First-principles data

## Co₅PdNi₆ [Cmmm], (010) slab, 10.4 Å slab
r²SCAN results
work function: 4.64 eV

## V₇Pt [I4/mmm], (100) slab, 8.4 Å slab
TASK results
work function: 4.42 eV

## Pt₄Au, (101)-cut slab, film thickness ~10 Å, {531}-oriented with respect to the parent cubic axes
r²SCAN results
work function: 5.22 eV

## HfRhAl [Pnma], (001) slab, 11.2 Å slab
HSE results
work function: 3.85 eV